| crystal | space group | functional | remark | energy of mixing from ZrCo4Cu and ZrMn4Cu in the F-43m structure [meV/atom] |
|---|---|---|---|---|
| CuCo3MnZr | R3m | LDA | doubtful: it includes the strain energy of another functional's geometry | -6.777 |
| CuCo2Mn2Zr | Imm2 | PBEsol | not the ground state; doubtful: the run may have ended in a false, metastable or unconverged electronic or spin state | -0.164 |